formula & space group & system & theory & remark & result \\
\hline
Pd5CdSe & P4/mmm & structure optimized with r2SCAN & LAK & - & G/A (ballistic) across (001) 0.284 ×10¹⁵ S/m²; G/A (ballistic) across (100) 0.310 ×10¹⁵ S/m²; G/A (ballistic) across (110) 0.314 ×10¹⁵ S/m²; G/A (ballistic) across (101) 0.328 ×10¹⁵ S/m²; G/A (ballistic) across (111) 0.319 ×10¹⁵ S/m² \\
Sn-substituted 3C-SiC (F-43m) at a doping level of 1.5×10²¹ atoms/cm³ (3.12% of C lattice positions) & - & periodic neutral impurities, r2SCAN lattice of the undoped host, spin-orbit coupling neglected & TASK on r2SCAN geometries & not checked against measurements & E_C(doped) − E_C(undoped) with the host cores aligned -0.033 eV; unfolded spectral weight of the conduction band minimum 95 %; Sn contribution to the conduction band minimum 3.7 % \\
quartz (SiO2) & P3_221 & Ga_Si, spin-polarized, total moment 2 μB at charge state +1 and 1 μB at charge state 0, not the lowest-energy structure but a metastable one at charge state 0 & HSE06 hybrid DFT & such values missed their lab check & effective phonon frequency ħΩ for charge state +1 in the +1/0 configuration coordinate diagram 32 meV; lattice relaxation energy in charge state 0, starting from the relaxed structure of charge state +1 1.17 eV; Huang–Rhys factor for lattice relaxation after the charge-state change +1 → 0, evaluated in charge state 0 23; effective phonon frequency ħΩ for charge state 0 in the +1/0 configuration coordinate diagram 42 meV; photoluminescence linewidth at 0 K for recombination of a conduction-band electron with the defect in charge state +1 0.57 eV \\
beta-Si3N4 & - & Ti_Si-H_i complex, charge -2, spin 1/2, about Cs symmetry, nucleus: Ti with 1 H at 1.78 Å and 4 N at 1.93 to 2.07 Å, part of the defect and with the most spin & r2SCAN on HSE06 geometries & transition-metal guests' couplings missed their lab check; much of the isotropic part may be the PAW potential's error; the orbital term is left out, and may be large; in a test radical the isotropic part was over 25% off the all-electron value & ⁴⁷Ti isotropic hyperfine coupling constant 25.5 MHz \\
a shorted capacitor of polar (Pca21) Hf0.5Zr0.5O2 (001) between V(110) electrodes & - & 8 cation planes thick, ordered alloy, bcc V strained to fit the film, abrupt single-domain model, polarization counted from cubic fluorite & RPBE on r2SCAN+rVV10 geometries & the same calculation in HSE06 missed its lab check & E_C − E_F at the interface that the polarisation points away from 0.94 eV; electron Schottky barrier height with polarization pointing toward the interface 0.50 eV; hole Schottky barrier height with polarization pointing away from the interface 3.21 eV; Φ_p (P pointing toward the interface) 3.66 eV \\
a single Ru adatom on W(110) with Sn in a quarter of its top layer & - & - & r2SCAN+rVV10 & this method missed its lab check on metal adatoms; the added element's arrangement is assumed & E_ads (vs. isolated atom, negative = bound) -5.681 eV \\
wurtzite ZnO & - & Cu_Zn-H_i complex, charge +1, spin 1/2, about Cs symmetry, nucleus: Zn with 4 O at 1.97 to 2.02 Å, 3.56 Å from the atom with the most spin & HSE06 hybrid DFT & - & zinc-67 nuclear quadrupole coupling constant (NQCC) 6.55 MHz; η_EFG 0.63; N↑ − N↓ in the atom's Voronoi cell 0.004 electrons; p contribution to the site's PAW-sphere spin magnetisation 0.002 electrons; atomic d spin population ρ_d (PAW sphere) 0.002 electrons \\
isolated neutral Sc–Lu atom pair & - & head-on approach along the lowest potential curve found, at the stated c.m. energy & scalar-relativistic LDA & not checked against measurements & minimum internuclear distance at a collision energy of 1 eV 1.860 Å; minimum internuclear distance at a collision energy of 3 eV 1.745 Å; minimum internuclear distance at a collision energy of 10 eV 1.550 Å; minimum internuclear distance at a collision energy of 30 eV 1.320 Å; minimum internuclear distance at a collision energy of 100 eV 1.055 Å; minimum internuclear distance at a collision energy of 300 eV 0.829 Å \\
aqueous conversion of [As(C2O4)(OH)] (trigonal pyramidal, singlet, ligand bound by 2 carboxyl O) to [As(C2HO4)(OH)2] (trigonal pyramidal, singlet, ligand bound by 1 carboxyl O, protonated at carboxyl O) & - & balanced by liquid water; ligand, in any protonation state: oxalate & LC-ωPBE-D3(BJ)/SMD//B3LYP-D4 with no outer waters & not checked against measurements & ΔG⦵ at 25 °C 15.4 kJ mol⁻¹ \\
gas-phase reaction MoO2F2 → MoOF2 + O & - & - & PBE0-D3(BJ) & not checked against measurements & molar reaction enthalpy at 298 K 600.0 kJ mol⁻¹; ΔS_reaction (T = 298 K, P = 1 bar) 161 J/(mol K) \\
wet-chemical Si-H bond oxidation by aqueous H2O2 in a Si(SiH3)F2-H cluster representing silicon & - & 3 additional explicit water molecules, 1 M etchant, stepwise oxidation & ωB97M-V/SMD//B3LYP-D4 & this method missed its lab check & reactant complex (RC) electronic energy relative to infinitely separated reactants -29.7 kJ mol⁻¹; TS1 electronic energy relative to infinitely separated reactants (Si-O bond forming, H transferring) -14.1 kJ mol⁻¹; ΔE_elec of the intermediate (adduct) vs. separated reactants -22.2 kJ mol⁻¹; ΔE_elec of the product complex vs. separated reactants -493.9 kJ mol⁻¹ \\
Al2O3 on (110)-oriented In0.5Ga0.5As & - & As atom (bonded to 2 Ga at 2.46 Å and 1 In at 2.67 Å; 2.5 Å from the defect's centre; 0.5 Å into the In0.5Ga0.5As from the interface) at a Ga dangling bond (backed by three As) (charge +1; 1.3 Å into the In0.5Ga0.5As from the interface) in a stack & PBEsol ΔSCF on HSE06 geometries & atoms' shifts narrowly missed their lab check; one small model of the interface; the alloy is an ordered stand-in & As 3d BE shift (reference: mean line position inside defect-free In0.5Ga0.5As) 0.18 eV; As 3d core-level shift in the initial-state approximation, relative to the average for atoms inside the In0.5Ga0.5As in the absence of the defect 0.15 eV; final-state shift ΔE_fin(As 3d) relative to the defect-free In0.5Ga0.5As interior mean 0.03 eV \\
aqueous [Ge(C2H3O2)(OH)4]⁻ & - & trigonal bipyramidal, singlet, ligand bound by 1 carboxyl O; ligand, in any protonation state: acetate & ωB97M-V/SMD//B3LYP-D4 with no outer waters & - & E(HOMO) -10.156 eV; LUMO eigenvalue (state may have diffuse character) 0.738 eV; ΔE_solv (continuum model) -271.8 kJ mol⁻¹; magnitude of the dipole moment with the center of mass as origin 8.48 D \\
(110)-cut slab of B1-AlN (Fm-3m) with 6 cationic layers and vacuum on both sides & - & adsorbate-free & r2SCAN+rVV10 & this method missed its lab check & interlayer relaxation between cation layers 1 and 2 relative to the bulk (numbered from the surface, averaged over both faces) -16.6 %; interlayer relaxation between cation layers 2 and 3 relative to the bulk (numbered from the surface, averaged over both faces) 10.8 %; interlayer relaxation between cation layers 3 and 4 relative to the bulk (numbered from the surface, averaged over both faces) -7.2 % \\
gaseous SiCl2(AsH3) & - & - & PBE0-D3(BJ) & - & dipole moment 4.02 D; HOMO eigenvalue -6.75 eV; calculated HOMO–LUMO gap 5.18 eV; ZPE 70.5 kJ mol⁻¹; standard molar entropy at 298 K 376 J/(mol K); strongest IR band position (harmonic) 878 cm⁻¹ \\
gas-phase ion-pair formation e⁻ + 4-MeC6H4NH2 → C7H7⁺ (SMILES Cc1cc[c]cc1) + NH2⁻ + e⁻ & - & parent molecule: 4-methylaniline & B2GP-PLYP-D3(BJ)//ωB97X-D3(BJ) & not checked against measurements & 0 K thermochemical threshold energy 11.81 eV \\
Mo(110) clean surface & - & reaction InMe3 → InMe2* + Me* (dissociative adsorption), periodic surface cell, 1.12 nm² & r2SCAN+rVV10 & other bonds change too & change in zero-point energy from the separated reactants to the product -0.06 eV \\
the reaction RuO4* → RuO3* + O* on Ru(0001) & - & - & r2SCAN+rVV10//rev-vdW-DF2 & this method puts whole depositions too far uphill & ΔE_rxn (species adsorbed separately) -1.35 eV \\
amorphous MoO3 surface bearing 4.1 OH groups per square nanometer, a model of the native oxide on Mo metal & - & Hf(NO3)4 adsorbed, simulation cell cross-section 1.46 nm² & transition-state theory on rev-vdW-DF2//r2SCAN+rVV10 & not checked against measurements; one patch of a glass that a learned potential made & Arrhenius E_des for intact molecular desorption at 250 °C 0.86 eV; log10 k_des (k_des in s⁻¹) for desorption of the intact molecule at 150 °C 9.4; log10 k_des (k_des in s⁻¹) for desorption of the intact molecule at 250 °C 11.4; log10 k_des (k_des in s⁻¹) for desorption of the intact molecule at 350 °C 12.7 \\
a free-standing (001) film of 6 cation layers cut from β (C2/m) Ga2O3 & - & indexed on a 12.2 × 3.0 × 5.8 Å cell, 2×1 cell, with 1 NH3 taken up on each face per 37 Å² cell & one-shot HSE06 on r2SCAN+rVV10 orbitals and geometries & this method missed its lab check; sensitive to the arrangement of H; the k-mesh can miss a band edge & ionization energy from the bulk VBM averaged over both surfaces 7.55 eV \\
amorphous multicomponent oxide with In, Ga and Zn cations in a mole ratio of 5:1:3 & - & O atom (bonded to 3 In and 1 Ga; 3.04 Å from the defect) at interstitial H (charge -1; as a hydroxyl; nearest metals Zn at 2.4 Å, In at 2.6 Å, In at 2.7 Å, In at 2.7 Å and In at 2.8 Å) & LAK on r2SCAN geometries & such values missed their lab check; a learned potential made the glass; it may ionize in a larger cell; metals trap two of the electrons, and in HSE06 such forms are almost never as stable as charge +1; the sign means little, as η is near 1 & ¹⁷O C_Q -1.56 MHz \\
vacancy-compensated Sr-doped Pca2₁ Hf0.5Zr0.5O2, Sr on 3.12% of cation sites and vacancies on 1.56% of O sites & - & (111) film with ε_xx = ε_yy = 0% in the film plane, one quasirandom Zr16Hf15SrO63 supercell, monodomain, index 1 for the long axis, index 3 for the polarization direction relative to fluorite & r2SCAN+rVV10 & - & clamped-ion piezoelectric constant e33 0.59 C/m²; internal-strain term of e33 -2.09 C/m²; C33 at fixed internal atomic coordinates 426 GPa \\
amorphous InGaZnO4 (a-InGaZnO4) & - & O atom (bonded to 1 In, 1 Ga and 1 Zn; 2.44 Å from the defect) at an O vacancy (charge 0; the missing O was bonded to 2 Ga and 1 Zn; nearest metals Ga at 1.4 Å, Ga at 1.5 Å, Zn at 2.8 Å, In at 2.9 Å and In at 3.4 Å) & HSE06 on r2SCAN geometries & such values missed their lab check; a learned potential made the glass; includes a lasting rearrangement of the glass & ¹⁷O C_Q 5.98 MHz \\
the third intermediate in the aqueous cleavage of the Si-N bond of Si(NH2)(OH)2-NH2 (a cluster model of silicon nitride) by water & - & 3 further explicit waters, in pure water, associative path; at this point: adduct & B3LYP-D4/C-PCM & - & Si–N distance to the leaving group 2.019 Å \\
the transition state of the gas-phase ligand exchange Ti(N(CH3)2)3Cp + AlH3 → TiH(N(CH3)2)2Cp + AlH2(N(CH3)2) & - & singlet path & ωB97X-D3(BJ) & - & length of the forming Al–N bond 1.83 Å; Al–N Mayer bond order (forming bond) 0.92 \\
zinc-blende InSb & F-43m & Cu on In's site & DD-RSH-CAM & a further charge may be stable; this method missed its lab check & q_max (stable charge states) 0.00 e \\
amorphous multicomponent oxide with In, Ga and Zn cations in a mole ratio of 2:1:1 & - & In atom (bonded to 5 O; to 6 O without the defect; 2.78 Å from the defect) at interstitial H (charge -1; as H on metal; nearest metals In at 1.8 Å, Zn at 2.0 Å, In at 2.8 Å, In at 2.9 Å and Ga at 2.9 Å) & r2SCAN meta-GGA & not checked against measurements; a learned potential made the glass; usually not the lowest form at this charge; without the cell's charged background, about 0.2 eV higher per unit of positive charge; with the core hole its sign may differ & initial-state In 1s core-level shift (CLS) from the mean In binding energy in the defect-free film 0.27 eV; initial-state In 1s core-level binding energy shift relative to the same atom in the defect-free structure -0.09 eV \\
the reaction CH3CCH* → CH3C* + CH* on Al/Ni-terminated NiAl(110) & - & - & optB88-vdW//rev-vdW-DF2 & not checked against measurements & ΔE_rxn (species adsorbed separately) 0.69 eV \\
clean Pt(111) surface & - & reaction Hf(NMe2)4 → C8H23HfN4* + H* (by C-H scission; Hf(NMe2)4 = tetrakis(dimethylamido)hafnium), simulation cell cross-section 1.07 nm² & rev-vdW-DF2//r2SCAN+rVV10 & not checked against measurements; its electronic state is in doubt & ΔE_rxn (separated reactants → adsorbed products) -3.18 eV \\
H_i in a-Ga-Zn-O (Ga:Zn = 1:2) & - & structure 5, 156 atoms per cell & HSE06 (relaxed in HSE06) & a learned potential made the glass; the activation energy is too high, to judge by measurements & percolation threshold energy for long-range hopping above the most stable site, charge state +1 1.44 eV \\
bimolecular gas-phase abstraction step CH3 + InCl3 → CH3Cl + InCl2 & - & - & ωB97X-D3(BJ) & - & distance between the In and Cl atoms of the reacting bond in the first reactant 2.28 Å; Mayer's bond order for the reacting indium-chlorine bond in the first-listed reactant 1.06; Hirshfeld charge of In in the first reactant 0.67 e \\
La substituting for Hf paired with an O vacancy at the 180° domain wall on (100) in polar orthorhombic (Pca2₁) HfO2 & - & with the tetragonal pattern reversed and the polar layers in register, charge +1, defect at (0, 0, 0) and (0.25, -0.25, -0.25) of the non-polar parent's cell, 3-fold O site, one defect per 51 Å² of wall & HSE06 on r2SCAN+rVV10 geometries & not checked against measurements; uncorrected for its images' field, which can attract the wall & abs(ΔE) between the two domains 0.169 eV \\